Computed values

half-Heusler VRuSb, Ir atom occupying a Ru lattice site, 1 in 8 by r²SCAN => a-axis lattice constant 6.012 Å, doped-site bond distance d_avg, averaged over the 8 nearest neighbours 2.624 Å, ΔV_atom/V_atom 0.250 %
HfZr6N7 (space group C2/m, no. 12) by r²SCAN => a-axis lattice constant 10.74 Å, length of lattice vector b 3.237 Å, c lattice constant 9.706 Å
Ti2V2CrC5 (space group R3m, no. 160) by GGA-PBEsol => a-axis lattice constant 2.946 Å, c lattice constant 36.07 Å
Ti3Ir2NiAl3 (space group P-62m, no. 189), Sn atom occupying an Al lattice site, 1 in 9 by r²SCAN => a-axis lattice constant 7.147 Å, c lattice constant 3.029 Å, doped-site bond distance d_avg, averaged over the 2 nearest neighbours 2.514 Å, ΔV_atom/V_atom 1.258 %
B2 CoAl (space group Pm-3m), Sb substituting for Co, 1 in 16 by r²SCAN (remark: doubtful: the cells may be in different spin or electronic states, so their differences needn't come from the stated change) => a-axis lattice constant 2.878 Å, doped-site bond distance d_avg, averaged over the 8 nearest neighbours 2.689 Å, ΔV_atom/V_atom 6.205 %
Ni3Sn4 (space group R-3m, no. 166) by r²SCAN => a-axis lattice constant 4.101 Å, c lattice constant 26.23 Å
full-Heusler FeCo2Ge, Zn atom occupying a Ge lattice site, 1 in 8 by r²SCAN => a-axis lattice constant 5.689 Å, doped-site bond distance d_avg, averaged over the 8 nearest neighbours 2.491 Å, ΔV_atom/V_atom -0.745 %
K2BrClF2 (space group Fmm2, no. 42) by HSE => a-axis lattice constant 3.841 Å, c lattice constant 19.49 Å, D_calc 2.675 g/cm3, mean nearest-neighbour distance 2.420 Å, mean separation ⟨d⟩ between bromine and its 2 closest neighbors 2.263 Å
CaSc2Zr3N6 (space group P-1, no. 2), Ti atom occupying a Zr lattice site (site 2 of 2), 1 in 9 by r²SCAN => a-axis lattice constant 3.230 Å, length of lattice vector b 6.511 Å, c lattice constant 7.246 Å, doped-site bond distance d_avg, averaged over the 6 nearest neighbours 2.237 Å, ΔV_atom/V_atom -1.131 %
Pt7In (space group Fm-3m), Ge substituting for In, 1 in 4 by r²SCAN => a-axis lattice constant 7.933 Å, doped-site bond distance d_avg, averaged over the 12 nearest neighbours 2.780 Å, ΔV_atom/V_atom -0.710 %
ScSbSe2Te (space group Cm) by HSE06+D3 => a-axis lattice constant 21.14 Å, length of lattice vector b 3.967 Å, c lattice constant 10.91 Å, D_calc 5.444 g/cm3, mean nearest-neighbour distance 2.736 Å, β (conventional cell) 115.2 degrees
NbSiSe (space group P4/nmm, no. 129), Ga atom occupying a Si lattice site, 1 in 8 by r2SCAN+D3(BJ) => a-axis lattice constant 3.427 Å, c lattice constant 9.303 Å, doped-site bond distance d_avg, averaged over the 8 nearest neighbours 2.554 Å, ΔV_atom/V_atom -0.032 %
CoIn8 (space group P31m, no. 157) by r²SCAN => a-axis lattice constant 7.785 Å, c lattice constant 4.012 Å
Hf4Co7Ge6 (space group Im-3m, no. 229), Nb atom occupying a Hf lattice site, 1 in 8 by r²SCAN (remark: doubtful: the cells may be in different spin or electronic states, so their differences needn't come from the stated change) => a-axis lattice constant 7.820 Å, doped-site bond distance d_avg, averaged over the 12 nearest neighbours 2.766 Å, ΔV_atom/V_atom 1.593 %
ordered In0.5Ga0.5Se (space group Pmma, no. 51), Hg atom occupying an In lattice site, 1 in 8 by r2SCAN+D3(BJ) => a-axis lattice constant 16.33 Å, length of lattice vector b 3.902 Å, c lattice constant 6.806 Å, doped-site bond distance d_avg, averaged over the 4 nearest neighbours 2.660 Å, ΔV_atom/V_atom -1.159 %
La6YS8 (space group I4/mmm, no. 139) by r²SCAN => a-axis lattice constant 8.281 Å, c lattice constant 11.71 Å